Crystal & Space group & Case & Functional & Volume [Å³ per atom] \\
\hline
C3 Hf2 V1 & #12 & -1% uniaxial strain along [010] & DFT (PBE) & 11.3 \\
Ge1 Mg2 O6 Zr1 & #146 & - & MACE-MPA-0 (machine-learned potential) & 11.0 \\